With r2SCAN, we obtain for Sc2ZnB2 (space group Cmmm) a worst-axis resistivity scaling figure of merit ρ_0 × λ of 15.9 ×10⁻¹⁶ Ω m².
With r2SCAN, we obtain for the La-Ir-Au-Sn compound La2Ir4AuSn3 (space group P-4m2) a worst-axis resistivity scaling figure of merit ρ_0 × λ of 44.3 ×10⁻¹⁶ Ω m².
With r2SCAN, we obtain for the Sc-Ir-Pd compound Sc3Ir2Pd (space group P4/mmm) a worst-axis resistivity scaling figure of merit ρ_0 × λ of 26.5 ×10⁻¹⁶ Ω m².
Calculations on thulium palladium germanide (Tm3Pd4Ge4) (space group Immm) with r2SCAN yield a worst-axis resistivity scaling figure of merit ρ_0 × λ of 27.2 ×10⁻¹⁶ Ω m².
With r2SCAN, we obtain for the Cu-Ag-Au compound CuAg12Au5 (space group C2/m) a worst-axis resistivity scaling figure of merit ρ_0 × λ of 12.3 ×10⁻¹⁶ Ω m².
With r2SCAN, we obtain for Tm3Cu4Si4 (space group Immm) a worst-axis resistivity scaling figure of merit ρ_0 × λ of 47.4 ×10⁻¹⁶ Ω m².
With r2SCAN, we obtain for the Pu-Pt compound Pu2Pt (space group Pnma) a worst-axis resistivity scaling figure of merit ρ_0 × λ of 34.7 ×10⁻¹⁶ Ω m² and a transport spin polarization P_t of -47 %.
Calculations on actinium rhodium iodide (Ac2Rh2I) (space group P-6m2) with r2SCAN+rVV10 yield a worst-axis resistivity scaling figure of merit ρ_0 × λ of 363 ×10⁻¹⁶ Ω m².